First-principles data

CoMnAs2 (space group Pmn21) (at 12 GPa) was studied in DFT (PBEsol), where its N(E) within ~0.2 eV of EF equals 0.760 states/eV per atom, its spin polarisation in the vicinity of the Fermi level equals -61.33 % and its maximum local spin moment equals 1.076 μB.